DFT results

formula  symmetry  case  theory  result
Pd3Bi2P  Cmcm  -  r2SCAN  number of electrons in occupied 4d states per Pd atom 9.2; barycentre of the filled part of the Pd 4d band referenced to the Fermi energy -3.36 eV; number of electrons in occupied 6s states per Bi atom 1.9; barycentre of the filled part of the Bi 6s band referenced to the Fermi energy -10.85 eV; number of electrons in occupied 6p states per Bi atom 3.1; barycentre of the filled part of the Bi 6p band referenced to the Fermi energy -2.94 eV
In2CoY5  Pbam  -  r2SCAN  number of electrons in occupied 4d states per Y atom 2.0; barycentre of the filled part of the Y 4d band referenced to the Fermi energy -1.43 eV; number of electrons in occupied 3d states per Co atom 7.8; barycentre of the filled part of the Co 3d band referenced to the Fermi energy -2.02 eV; number of electrons in occupied 5s states per In atom 1.2; barycentre of the filled part of the In 5s band referenced to the Fermi energy -5.68 eV
BeCl2 (beryllium dichloride)  I41/acd  -  r2SCAN  electron effective mass m* 1.00 m0
Bi4SrSi3O13  P63  -  r2SCAN  average partial charge on strontium by Bader partitioning 1.66 e; average partial charge on bismuth by Bader partitioning 2.03 e; average partial charge on silicon by Bader partitioning 3.30 e; average partial charge on oxygen by Bader partitioning -1.51 e
KSnSO4F  P-1  -  r2SCAN  effective electron mass at 24° to the [110] direction 0.97 m0; electron effective mass at 18° from the b axis 1.2 m0; electron effective mass at 9° from the normal to the ab plane 1.8 m0
AlCuNiHf  P63mc  -  r2SCAN  mean atomic volume 15 Å^3/atom
Ru3Mo  Imm2  -  r2SCAN  real part of the dielectric function at 633 nm 0.90; ε2 at 633 nm 47
PtIr2Ca8  Cm  -  r2SCAN  bare plasma frequency ωpl 2.28 eV; RMS Fermi velocity 3.03 ×10⁵ m/s; interconnect figure of merit ρλ 30.4 ×10⁻¹⁶ Ω m²; minimum plasma energy ħω_p 2.07 eV; maximum plasma energy ħω_p 2.65 eV; ρλ product along the best axis 23.8 ×10⁻¹⁶ Ω m²
LaRu2GeN  Cmcm  -  r2SCAN  unscreened Drude plasma energy 3.41 eV; lowest principal unscreened plasma frequency 2.70 eV; ħω of the lowest plasmon 9.24 eV; solar absorptance αs (opaque) 45 %; VLT (10 nm film) 22 %; hyperbolic bandwidth 0.00 eV
IrK3F8  I4/mmm  -  r2SCAN  density-of-states mass of conduction electrons 34 m0; effective DOS Nc (T = 300 K) 4.9e+21 cm^-3; energy of the next conduction band above the lowest one 0.00 eV; hole mass 35 m0; density of states effective mass of holes 30 m0; hole effective density of states (Nv) at 300 K 4.1e+21 cm^-3
La5SrN6  C2/m  -  r2SCAN  elastic stiffness C46 -29.1 GPa
Sn2TiSc3C2  P3m1  -  r2SCAN  resistivity–mean free path product along the worst axis 202 ×10⁻¹⁶ Ω m²
ordered Hf0.25Zr0.75O2  P-1  -  GW (G0W0@r2SCAN)  calculated band gap Eg 5.7 eV
ordered KLi2As0.5P0.5  Pmm2  -  r2SCAN  mean atomic volume 22 Å^3/atom
LiFrF2  C2/c  -  r2SCAN shifted to the HSE06 gap with spin–orbit coupling  threshold energy for direct absorption of 1 per micrometer 7.55 eV; calculated energy difference ΔE (absorption onset minus band gap) 0.06 eV; threshold energy for direct absorption of 10 per micrometer 8.51 eV; α_direct at λ = 589 nm 0.00 per μm; theoretical maximum power conversion efficiency of a 0.5 μm thick solar cell from direct absorption 0.0 %
IrRuNb2  P4/mmm  -  r2SCAN  optical reflectivity R at 450 nm 62 %; optical reflectivity R at 550 nm 61 %; optical reflectivity R at 633 nm 58 %; optical reflectivity R at 650 nm 57 %
RuCu3Tl2F12  C2/m  -  r2SCAN  magnetisation μ0M 0.12 T
NpNiAg2O6  R-3  Mössbauer signal from 237Np nuclei  r2SCAN  isomeric shift of Np referred to NpAl2 -76 mm/s
Sn3EuCs4Se9  R3  -  r2SCAN+rVV10  formation energy relative to the convex hull 0.0 meV atom⁻¹; cohesive energy (E_coh) 3.52 eV/atom; crystal density 4.96 g cm⁻³; energy of formation including the spin-orbit interaction -1.153 eV/atom
AlZrRh2  P4/mmm  -  r2SCAN  main component Vzz of the EFG tensor at Al -0.70 ×10²¹ V/m²; EFG asymmetry (Al) 0.00; Al quadrupolar coupling constant CQ (absolute value) 2.48 MHz; maximum aluminum nuclear quadrupole resonance (NQR) frequency 0.743 MHz
GaMoNbC  P63mc  -  r2SCAN  lightness (L*) 73; CIELAB a* (+ red, − green) 2; colour coordinate b* -5; C*ab 6
NdTe (neodymium monotelluride)  Fm-3m  -  r2SCAN+rVV10  σ_abs/V for a small spherical nanoparticle in water at λ = 400–700 nm 26 μm²/μm³; σ_abs/V for a small spherical nanoparticle in water at λ = 700–1350 nm 19 μm²/μm³
Pd8Pt2Sn  C2/m  -  r2SCAN  average partial charge on palladium by Bader partitioning -0.07 e; average partial charge on platinum by Bader partitioning -0.19 e; average partial charge on tin by Bader partitioning 0.95 e
AgCuLaCa  F-43m  -  r2SCAN  number of electrons in occupied 5d states per La atom 2.8; barycentre of the filled part of the La 5d band referenced to the Fermi energy -1.63 eV; number of electrons in occupied 4f states per La atom 0.1; barycentre of the filled part of the La 4f band referenced to the Fermi energy -1.73 eV; number of electrons in occupied 3d states per Cu atom 9.8; barycentre of the filled part of the Cu 3d band referenced to the Fermi energy -2.83 eV